Simulation summary

- SrOsRuO6 (space group No. 149): revTPSS ΔH_mix relative to SrRu2O6 (P-31m) and SrOs2O6 (P-31m) -25.35 meV per atom
- Sc3AlN4 (space group No. 139), +1% biaxial strain in the (001) plane: DFT-r2SCAN E_strain 2.601 meV per atom, direction-averaged in-plane stress σip (positive for tension) 4.090 GPa
- Cd2ScGe (space group P4/mmm): DFT-r2SCAN D(E) averaged from about 0.2 eV below to about 0.2 eV above EF 0.357 states/eV per atom, directionally averaged bare plasma frequency 5.735 eV, intraband plasma frequency ωp (E ∥ ab) 5.934 eV, c-axis Drude plasma frequency 5.313 eV, orientationally averaged ρλ figure of merit 13.45 10⁻¹⁶ Ω m², bulk resistivity × MFP, basal plane 12.76 10⁻¹⁶ Ω m²
- Be2PAt (space group No. 122): DFT-r2SCAN hole effective mass mh* harmonically averaged over directions 0.334 mₑ